First-principles data

[GGA-PBEsol] ordered Al0.5In0.5N (space group R3m, no. 160), neutral nitrogen monovacancy (V_N) (next to 1 Al and 3 In), 28-atom cell: average nearest-neighbor outward relaxation at the defect site = -0.072 Å, maximum change in position of a host atom = 0.222 Å
[GGA-PBE] Nb2WCN2 (space group P3m1, no. 156), neutral carbon monovacancy (V_C), 24-atom cell, from the pure elements: E_form = 3.11 eV
[rSCAN] ordered Hf0.5Ti0.5O2 (space group I-4m2, no. 119), (100)-oriented surface, 7.8 Å film: calculated band gap = 3.35 eV; vs observed: Hf0.5Ti0.5O2 (orthorhombic, Pbcn): optical gap = 3.42 eV (film, annealed, indirect allowed transition, XPS Hf:Ti 0.38:0.62, optical absorption)
[MACE-MPA-0 (machine-learned potential)] ordered Hf0.5Ti0.5Si2 (space group F222, no. 22): mean atomic volume = 15.2 Å³/atom
[GGA-PBE] Pb3Se2Te (space group C2/m, no. 12), sodium dopant on a lead site (Na_Pb) (site 2 of 2), 1 in 15: lattice parameter along the a axis = 7.734 Å, b-axis length = 13.38 Å, c lattice constant = 4.452 Å, mean distance between the dopant and its 6 nearest neighbours = 3.150 Å, lattice volume change on a per-atom basis = -1.527 %
[GGA-PBE] ZrSn2GeSi2N8 (space group Pm, no. 6): average distance from Sn to its 4 nearest neighbors = 2.045 Å, average distance from Zr to its 4 nearest neighbors = 2.070 Å
[GGA-PBE] FeCo2Sn3 (space group Pmma, no. 51): lattice parameter along the a axis = 5.234 Å, b-axis length = 4.302 Å, c lattice constant = 9.263 Å
[DFT-LDA] TaB, (110)-oriented film, about 11 Å thick: N(E) within ~0.2 eV of E_F = 0.542 states/eV per atom
[PET-OMAD-S (machine-learned potential)] ordered GaP0.5As0.5 (space group Pmn21, no. 31): mean atomic volume = 21.3 Å³/atom
[PET-OMAD-S (machine-learned potential)] Si4Ge2As3P3, nanosheet: enthalpy of mixing from the two-dimensional end members Ge2AsP and Si2AsP of the same structure type = 9.684 meV atom⁻¹
[PBE+D3] ordered Mg0.25Zn0.75O (space group P3m1, no. 156), (11-20)-oriented surface, 4.9 Å film (remark: doubtful: it includes the strain energy of another functional's geometry): surface energy = 1.35 J m⁻²
[revTPSS] MgAl2 (space group I4/mmm, no. 139), neutral aluminum monovacancy (V_Al), 27-atom cell, Mg-rich (remark: doubtful: it includes the strain energy of another functional's geometry): E_form = 0.94 eV